Crystal  Space group  System  Method  Remark  Result  measured
Ta$_{4}$Al  #69  -  DFT (PBEsol)  -  formation energy per atom -0.1 eV atom⁻¹  Ta4Al (phase not stated): formation enthalpy -43.5 kJ/mol (298 K, Knudsen effusion mass spectrometry)
Ir3Co4Rh  P4mm  at 1.5 GPa  DFT (PBEsol)  -  near-Fermi-level density of states (DOS, window half-width ≈ 0.2 eV) 1.260 states/eV per atom; spin polarization near E$_{F}$ -13.65 %; max. atomic spin moment m$_{s}$ 1.657 Bohr magnetons  -
RbMg$_{4}$Bi$_{3}$  #123  -  r2SCAN+D4  -  lowest optical-branch frequency at the BZ center (negative for an imaginary mode) 43.47 cm⁻¹  -
fcc NpH$_{2}$  -  (001)-plane biaxial strain: +2.4%  TASK  not the ground state  magnetic moment 1.5 μB/atom  -
MgAg$_{2}$SnSe$_{4}$  #82  -  PBEsol+SOC  -  formation energy per atom -0.4 eV atom⁻¹  -
H-type La2Si2O7  P-1  -0.75% uniaxial strain along [010]  r2SCAN+SOC  -  computed minimum direct band gap 5.373 eV  -
HfZrS$_{2}$Te$_{2}$  -  2D slab, uniaxially strained in-plane by +1.5%, normal to a shortest lattice vector  r2SCAN meta-GGA  doubtful: the k-mesh, or the interpolation on it, may be too coarse  lowest optical-branch frequency at the BZ center (negative for an imaginary mode) -108.3 cm⁻¹  -
InSe  #12  +1% uniaxial strain parallel to [100]  rVV10  doubtful: it relaxed to a cell whose proportions differ from the given one's by over 8%  energy relative to the unstrained structure 0.530 meV atom⁻¹; axial stress under uniaxial loading (tensile positive) 0.613 GPa  -
WTa$_{2}$Al$_{8}$  #12  -1% uniaxial strain parallel to [001]  DFT (PBEsol)  -  near-Fermi-level density of states (DOS, window half-width ≈ 0.4 eV) 0.396 states/eV per atom; energy relative to the unstrained structure 0.815 meV atom⁻¹; axial stress under uniaxial loading (tensile positive) -1.725 GPa  -
Pd$_{2}$HfGe$_{2}$  #139  -  SevenNet-l3i5 (machine-learned potential)  without LO-TO splitting  highest phonon wavenumber at q = 0 (without LO–TO splitting) 330 cm⁻¹  -
Co4NiCu3  R-3m  at 7.5 GPa  DFT (PBEsol)  -  relative volume change -3.352 %  -
SrMg$_{2}$Nb$_{2}$O$_{8}$  #160  -  HSE06 hybrid DFT  -  computed minimum direct band gap 5.270 eV  -
TiHf2S5Se  Cm  -  r2SCAN+D3(BJ)  -  computed minimum direct band gap 0.787 eV  -
Al3GaO4  C2  -1% biaxial strain in the (001) plane  r2SCAN meta-GGA  -  absorption edge at α = 10 μm⁻¹ 2.882 eV; 589 nm reflectivity 13.92 %; n at 589 nm 2.190; k (589 nm) 0.000; n at 193 nm 1.922; k (193 nm) 0.635  -
LaAuCdAs$_{2}$  #156  -  r2SCAN meta-GGA  -  ρ 8.033 g/cm³; average nearest-neighbour interatomic distance 2.739 Å; lattice parameter a 4.422 Å; cell parameter along the c axis 7.301 Å; average distance from the Au site to its 3 nearest neighbors 2.572 Å  -
Cs$_{2}$AgSiBr$_{5}$Cl  #107  -  r2SCAN meta-GGA  -  ρ 4.507 g/cm³; average nearest-neighbour interatomic distance 2.797 Å; lattice parameter a 7.614 Å; cell parameter along the c axis 10.64 Å; average distance from the Si site to its 6 nearest neighbors 2.543 Å  -